{"compound": "WAsI", "space_group": "#187", "method": "rev-vdW-DF2", "formation energy from the elements [eV/atom]": 0.32}
{"compound": "Pb3SnSTe3", "space_group": "#123", "method": "r²SCAN", "remark": "doubtful: it includes the strain energy of another functional's geometry", "formation energy from the elements [eV/atom]": -0.45}
{"compound": "copper sulfide CuS2", "space_group": "#205", "system": "relaxed from Pa-3", "method": "PBE+D3(BJ)", "formation energy from the elements [eV/atom]": -0.25}
{"compound": "lutetium aluminum oxide LuAlO3", "space_group": "#155", "method": "MACE-MPA-0 (machine-learned potential)", "formation energy from the elements [eV/atom]": -3.37}
{"compound": "strontium hafnium sulfide SrHfS3", "space_group": "#156", "method": "r²SCAN", "formation energy from the elements [eV/atom]": -1.84}
{"compound": "TiMo3Ru4", "space_group": "Cmmm", "method": "PET-OMat-S (machine-learned potential)", "formation energy from the elements [eV/atom]": -0.14}
{"compound": "MnFeOS", "space_group": "#160", "method": "DFT-LDA", "remark": "doubtful: it includes the strain energy of another functional's geometry", "formation energy from the elements [eV/atom]": -0.78}
{"compound": "titanium cobalt germanide TiCo6Ge6", "space_group": "#191", "method": "MACE-MPA-0 (machine-learned potential)", "formation energy from the elements [eV/atom]": -0.30}
{"compound": "Pt2GeSi", "space_group": "#31", "method": "GGA-PBE", "formation energy from the elements [eV/atom]": -0.56}
{"compound": "Cu3CTe", "space_group": "Pmmm", "method": "GGA-PBE", "formation energy from the elements [eV/atom]": 0.53}
{"compound": "VMoSTe3", "space_group": "#156", "method": "DFT-LDA", "remark": "doubtful: it includes the strain energy of another functional's geometry", "formation energy from the elements [eV/atom]": -0.39}
{"compound": "barium bismuth tantalum oxide Ba2BiTaO6", "space_group": "#123", "method": "GGA-PBEsol", "formation energy from the elements [eV/atom]": -2.47}
{"compound": "FeV3O6F2", "space_group": "#38", "method": "PBE+U", "formation energy from the elements [eV/atom]": -2.47}
{"compound": "CdCl2", "space_group": "Pbcn", "method": "AM05", "remark": "doubtful: it includes the strain energy of another functional's geometry", "formation energy from the elements [eV/atom]": -1.00, "measured": "CdCl2 (C19, R-3m): formation enthalpy -389 kJ/mol (298 K)"}
{"compound": "Na2YTe2F", "space_group": "#65", "method": "GGA-PBE", "formation energy from the elements [eV/atom]": -1.67}
{"compound": "alpha-GeTe", "method": "PET-OMat-S (machine-learned potential)", "remark": "doubtful: it includes the strain energy of another functional's geometry", "formation energy from the elements [eV/atom]": -0.10, "measured": "formation enthalpy -32.64 kJ/mol, or -0.16912 eV/atom (298 K)"}
{"compound": "hafnium zirconium nitride HfZrN2", "space_group": "#187", "method": "GGA-PBEsol", "formation energy from the elements [eV/atom]": -1.89}
{"compound": "B2NSb", "space_group": "P3m1", "method": "SevenNet-0 (machine-learned potential)", "remark": "doubtful: it includes the strain energy of another functional's geometry", "formation energy from the elements [eV/atom]": 0.55}
{"compound": "HfSi3CGe3", "space_group": "#25", "method": "SCAN", "remark": "doubtful: it includes the strain energy of another functional's geometry", "formation energy from the elements [eV/atom]": 0.09}
{"compound": "lutetium indium gallium oxide Lu2InGaO6", "space_group": "#187", "method": "rSCAN", "remark": "doubtful: it includes the strain energy of another functional's geometry", "formation energy from the elements [eV/atom]": -3.00}
{"compound": "strontium lead titanium oxide SrPbTi2O6", "space_group": "#123", "method": "GGA-PBEsol", "formation energy from the elements [eV/atom]": -2.81}
{"compound": "Pb3Se2Te", "space_group": "#164", "method": "GGA-PBE", "formation energy from the elements [eV/atom]": -0.51}
{"compound": "potassium titanium fluoride K3TiF7", "space_group": "#127", "method": "PET-MAD-S 1.6 (machine-learned potential)", "formation energy from the elements [eV/atom]": -3.44}
{"compound": "indium gallium yttrium nitride InGa2YN4", "space_group": "#156", "method": "PW91", "remark": "doubtful: it includes the strain energy of another functional's geometry", "formation energy from the elements [eV/atom]": -0.45}
{"compound": "InNaO", "space_group": "P4/mmm", "method": "GGA-PBE", "formation energy from the elements [eV/atom]": -0.91}
{"compound": "WCrO4", "space_group": "P-421m", "method": "GGA-PBEsol", "formation energy from the elements [eV/atom]": -2.08}
{"compound": "In2PAs", "space_group": "#6", "system": "Pm ordered phase, 44% dissimilar pairs", "method": "GGA-PBEsol", "formation energy from the elements [eV/atom]": -0.21}
{"compound": "MgCuO2", "space_group": "R-3m", "method": "MACE-MPA-0 (machine-learned potential)", "formation energy from the elements [eV/atom]": -1.62}
{"compound": "Ca2AuGe", "space_group": "Amm2", "method": "PET-OMat-S (machine-learned potential)", "formation energy from the elements [eV/atom]": -0.67}
{"compound": "bismuth chromium aluminum oxide Bi2Cr2Al2O9", "space_group": "#55", "method": "PBE+U", "formation energy from the elements [eV/atom]": -2.50}
{"compound": "intermetallic Ni4Cu3In7", "space_group": "#156", "method": "PET-OMat-S (machine-learned potential)", "formation energy from the elements [eV/atom]": 0.22}
{"compound": "AlB5Sb6", "space_group": "Amm2", "method": "PBE+D3", "formation energy from the elements [eV/atom]": 0.89}